compound, space group, system, theory, result
V2STe2, P3m1, -3.6% biaxial strain in the (0001) plane, optB86b-vdW, density of electronic states g(E) within roughly 0.4 eV on either side of the Fermi level 0.655 states/eV per atom; highest spin moment of any atom 1.063 Bohr magnetons
FeSb, P6_3/mmc, spins ferromagnetic, r2SCAN, density of electronic states g(E) within roughly 0.4 eV on either side of the Fermi level 1.048 states/eV per atom; DOS spin polarization near EF -55.80 %; highest spin moment of any atom 2.221 Bohr magnetons
Ni3PdRu4Si4, Pm, -1% uniaxial strain along [010], r2SCAN, "density of electronic states g(E) within roughly 0.4 eV on either side of the Fermi level 0.672 states/eV per atom; ΔE vs. the undeformed cell 1.044 meV atom⁻¹; uniaxial stress (+ tensile, − compressive) -2.576 GPa"
TiRu3O8, Immm, -0.8% biaxial strain in the (001) plane, PBE, density of electronic states g(E) within roughly 0.4 eV on either side of the Fermi level 0.617 states/eV per atom; ΔE vs. the undeformed cell 2.590 meV atom⁻¹; average in-plane stress (tensile positive) -4.580 GPa